| crystal | symmetry | case | theory | result |
|---|---|---|---|---|
| zinc-blende ZnTe | - | - | r2SCAN | adhesion work on the Mg(0001) surface (r2SCAN meta-GGA) 0.46 J m⁻²; γ_int with Mg(0001) (r2SCAN) 0.47 J m⁻²; ratio of work of adhesion to work of cohesion for the interface with Mg(0001) (DFT-r2SCAN) 0.379 |
| TiNi6Cu | P4/mmm | - | r2SCAN | adhesion work on the Mg(0001) surface (r2SCAN meta-GGA) 2.53 J m⁻² |
| Pr2InH2 | I4/mmm | - | r2SCAN | adhesion work on the Mg(0001) surface (r2SCAN meta-GGA) 1.14 J m⁻² |
| LaMg6Ga2 | P4/mmm | - | r2SCAN | adhesion work on the Mg(0001) surface (r2SCAN meta-GGA) 1.22 J m⁻² |
| Y2Zn2Te | P-6m2 | - | r2SCAN | adhesion work on the Mg(0001) surface (r2SCAN meta-GGA) 1.30 J m⁻²; ratio of work of adhesion to work of cohesion for the interface with Mg(0001) (DFT-r2SCAN) 1.061 |
| MgZrGa2 | P4/mmm | - | r2SCAN | adhesion work on the Mg(0001) surface (r2SCAN meta-GGA) 1.51 J m⁻²; γ_int with Mg(0001) (r2SCAN) 0.33 J m⁻²; ratio of work of adhesion to work of cohesion for the interface with Mg(0001) (DFT-r2SCAN) 1.238 |
| Zr6ZnTl | Pm-3 | partner: Mg(0001) | r2SCAN | adhesion work on the Mg(0001) surface (r2SCAN meta-GGA) 1.94 J m⁻²; ratio of work of adhesion to work of cohesion for the interface with Mg(0001) (DFT-r2SCAN) 1.585 |
| La8Pb5Ge | I-4 | partner: Mg(0001), face: (1 1 0) | r2SCAN | adhesion work on the Mg(0001) surface (r2SCAN meta-GGA) 1.16 J m⁻²; ratio of work of adhesion to work of cohesion for the interface with Mg(0001) (DFT-r2SCAN) 0.948 |
| MgWRh2 | Fm-3m | partner: Mg(0001) | r2SCAN | adhesion work on the Mg(0001) surface (r2SCAN meta-GGA) 2.40 J m⁻² |
| NdCu2Al5 | Immm | partner: Mg(0001), face: (0 0 1) | r2SCAN | adhesion work on the Mg(0001) surface (r2SCAN meta-GGA) 1.30 J m⁻² |
| La8PtGe5 | I-4 | - | r2SCAN | adhesion work on the Mg(0001) surface (r2SCAN meta-GGA) 1.21 J m⁻²; ratio of work of adhesion to work of cohesion for the interface with Mg(0001) (DFT-r2SCAN) 0.992 |
| Sc5HfC4 | C2/m | partner: Mg(0001), face: (-1 1 2) | r2SCAN | adhesion work on the Mg(0001) surface (r2SCAN meta-GGA) 1.21 J m⁻²; ratio of work of adhesion to work of cohesion for the interface with Mg(0001) (DFT-r2SCAN) 0.99; γ_int with Mg(0001) (r2SCAN) 0.71 J m⁻² |